Calculated properties

1. SrLaIn [P63/mmc], (11-20) surface, 11.2 Å film: r2SCAN work function 3.2 eV
2. In3Ga3Al2As8 [Cm]: r2SCAN calculated maximum bandgap in the neighbourhood of the Fermi energy 0.394 eV, calculated HOMO-LUMO gap 0.394 eV